| Compound | Case | Functional | Remark | Result |
|---|---|---|---|---|
| amorphous-phase InGaZnO₄ | O atom (neighbours Ga at 1.81 Å (which has 3 O), Zn at 2.01 Å (4 O), In at 2.11 Å (5 O); 4.11 Å from the defect) at an O vacancy holding one H (charge 0; as H on metal; the missing O was bonded to 1 Ga and 2 Zn; nearest metals Zn at 1.9 Å, Ga at 1.9 Å, Zn at 2.2 Å, Ga at 2.8 Å and Zn at 2.9 Å) | LAK on r2SCAN geometries | a learned potential made the glass; the structure isn't a minimum in HSE06; this form is never the stable one in HSE06 | site-projected s spin magnetisation (PAW sphere) 0.005 electrons; p component of the local spin magnetization in the PAW sphere 0.070 electrons |
| gaseous AsH2Cl⁻ | doublet, anion of: chloroarsine | ωB97X-D3(BJ) | - | Hirshfeld charge on As -0.21 e; Hirshfeld charge per H atom -0.06 e; Hirshfeld charge on Cl -0.68 e; Hirshfeld ρs(As) 0.76; spin population (Hirshfeld) of each hydrogen atom 0.02; Hirshfeld ρs(Cl) 0.20 |